Simulation summary

Cd3ZnTe2Se2 [Amm2]
functional: r2SCAN
hole effective mass (harmonic mean over directions): 0.216 m0
Cd3ZnTe4–Cd3ZnSe4 mixing energy (Amm2 endmembers as reference): 17.82 meV/atom

ordered Sn0.5Si0.5O2 [C2]
functional: RPBE+D3
remark: doubtful
hole effective mass (harmonic mean over directions): 4.934 m0